First-principles data

| formula | space group | system | theory | remark | energy relative to the P3m1 order [meV/atom] |
|---|---|---|---|---|---|
| ordered Hf0.375Zr0.625N | P-6m2 | P-6m2 order with 38% unlike pairs | DFT (PBEsol) | doubtful: it includes the strain energy of another functional's geometry | -0.490 |